Calculated properties

[r2SCAN] CsCl-structured RuAl(110) with 1 C adatom/cell, simulation cell covering 101 Å² of surface (remark: not checked against measurements): k∥-conserving fraction of electron reflection = 0.75, proportion of electrons scattered into another band on reflection = 0.33
[r2SCAN] hcp-Ru(10-10) with post-deposition-annealed N, 7.6 atoms/nm² placed at random, mean of 2 samples, cut with its top layer 0.78 Å above the next, 92 Å² surface cell (remark: not checked against measurements): k∥-conserving fraction of electron reflection = 0.37, proportion of electrons scattered into another band on reflection = 0.54
[r2SCAN] CsCl-structured NiAl(110) with 1 Ta adatom/cell, simulation cell covering 93 Å² of surface (remark: not checked against measurements): k∥-conserving fraction of electron reflection = 0.52, proportion of electrons scattered into another band on reflection = 0.07
[r2SCAN] D513 Cu2Al3(11-20) with one adsorbed O atom per cell, simulation cell covering 142 Å² of surface (remark: not checked against measurements; a wider cell would probably scatter more): k∥-conserving fraction of electron reflection = 0.85, proportion of electrons scattered into another band on reflection = 0.13
[r2SCAN] RhSi (MnP-type) (010) plane, no roughness or adsorbates, simulation cell covering 142 Å² of surface (remark: not checked against measurements): k∥-conserving fraction of electron reflection = 1, proportion of electrons scattered into another band on reflection = 0.29
[r2SCAN] IrAl (CsCl-type) (110) plane, no roughness or adsorbates, simulation cell covering 101 Å² of surface (remark: not checked against measurements): k∥-conserving fraction of electron reflection = 1, proportion of electrons scattered into another band on reflection = 0.01
[r2SCAN] fcc Rh(100) with one adsorbed Rh atom per cell, 116 Å² surface cell (remark: not checked against measurements): k∥-conserving fraction of electron reflection = 0.73, proportion of electrons scattered into another band on reflection = 0.32
[r2SCAN] face-centered cubic Cu(111) with one adsorbed Cl atom in each surface cell, simulation cell covering 89 Å² of surface (remark: not checked against measurements): k∥-conserving fraction of electron reflection = 0.77, proportion of electrons scattered into another band on reflection = 0.00
[r2SCAN] (211) facet of body-centred cubic Mo with 4.1 Cl atoms per 100 Å² placed on it at random and then annealed, configurational average (2 samples), supercell area A = 146 Å² (remark: not checked against measurements; the samples are probably one ordered structure): k∥-conserving fraction of electron reflection = 0.58, proportion of electrons scattered into another band on reflection = 0.34
[r2SCAN] H/Al3Zr(111) (L1_2, 1 adatom/cell), simulation cell covering 116 Å² of surface (remark: not checked against measurements; a wider cell would probably scatter more): k∥-conserving fraction of electron reflection = 0.94, proportion of electrons scattered into another band on reflection = 0.22
[r2SCAN] fcc Ir(111) with 7.8 C atoms per nm², deposited at random and annealed, mean of 2 samples, 102 Å² surface cell (remark: not checked against measurements): k∥-conserving fraction of electron reflection = 0.28, proportion of electrons scattered into another band on reflection = 0.53
[r2SCAN] CsCl-type ScAl(110) capped with a thin melt-quenched Al2O3 layer, layer coverage 51 nm⁻², mean over 2 configurations, surface supercell area 128 Å² (remark: not checked against measurements; a learned potential made the layer; the bare face reconstructs in this cell): k∥-conserving fraction of electron reflection = 0.65, proportion of electrons scattered into another band on reflection = 0.19
[r2SCAN] Al-terminated CsCl-type NiAl(111) under a thin melt-quenched SiO2 layer, layer coverage 40 nm⁻², mean over 2 configurations, surface supercell area 128 Å² (remark: not checked against measurements; a learned potential made the layer): k∥-conserving fraction of electron reflection = 0.34, proportion of electrons scattered into another band on reflection = 0.15
[r2SCAN] fluorite AuAl2(110) under a thin melt-quenched TiN layer, layer coverage 44 nm⁻², mean over 2 configurations, surface supercell area 153 Å² (remark: not checked against measurements; a learned potential made the layer; the bare face reconstructs in this cell; so thin a layer can crystallize, which makes the result depend on the cell): k∥-conserving fraction of electron reflection = 0.28, proportion of electrons scattered into another band on reflection = 0.51
[r2SCAN] CsCl-type RhAl(110) with one adsorbed Cl atom per cell, 100 Å² surface cell (remark: not checked against measurements; a wider cell would probably scatter more): k∥-conserving fraction of electron reflection = 0.92, proportion of electrons scattered into another band on reflection = 0.06
[r2SCAN] MnP-type NiSi(010) capped with a thin melt-quenched SiOCH layer, layer coverage 50 nm⁻², mean over 2 configurations, surface supercell area 114 Å² (remark: not checked against measurements; a learned potential made the layer): k∥-conserving fraction of electron reflection = 0.37, proportion of electrons scattered into another band on reflection = 0.61